DFT results

| crystal | symmetry | system | method | remark | substitution energy E_sub [eV] |
|---|---|---|---|---|---|
| W2FeB2 | P4/mbm | C substituting for B, 1 in 12 | TM | doubtful: it includes the strain energy of another functional's geometry | 2.09 |